Simulation summary

We ran LDA (VWN) on ZnCdEu<sub>2</sub> [P4/mmm] (at 1 GPa) and found that its largest local spin magnetic moment μ<sub>spin</sub> is 6.739 μB. When CoBa<sub>2</sub>B<sub>6</sub>O<sub>12</sub> [R-3] is calculated with DFT (r2SCAN), the largest local spin magnetic moment μ<sub>spin</sub> is 2.730 μB. We ran PBE+U on TlMnAgO<sub>3</sub> [Pnma] and found that its largest local spin magnetic moment μ<sub>spin</sub> is 3.320 μB. We ran LAK on vanadium(III) oxychloride [Pmmn] (-0.8% biaxial strain in the (001) plane) and found that its largest local spin magnetic moment μ<sub>spin</sub> is 1.863 μB. In experiments on unstrained VOCl (orthorhombic, Pmmn), the ordered moment is 1.48 μB (for V, 4 K).